Computed values

When orthorhombic MnFeCo2As2 (#26) is calculated with DFT (PBEsol), the volume is 12 Å³/atom. We ran DFT (PBEsol) on orthorhombic Hf3TiZn (#63) (remark: doubtful: it relaxed to a cell whose proportions differ from the given one's by over 8%) and found that its volume is 19 Å³/atom. We ran DFT-LDA on Sn2GeSi3N8 (Cc) and found that its volume is 12 Å³/atom. When monoclinic LaCoB2 (#9) is calculated with DFT (PBEsol), the volume is 15 Å³/atom. When monoclinic CdBe2S3 (#9) is calculated with DFT (r2SCAN), the volume is 17 Å³/atom. When monoclinic Zr4Ir4Fe3Co (#10) is calculated with DFT (PBEsol), the volume is 15 Å³/atom. We ran EAM (force field) on tetragonal Ti3Pd5 (#123) (remark: doubtful: it relaxed to a cell whose proportions differ from the given one's by over 8%) and found that its volume is 16 Å³/atom. We ran TM on monoclinic MgAl2Se2S2 (#5) and found that its volume is 23 Å³/atom.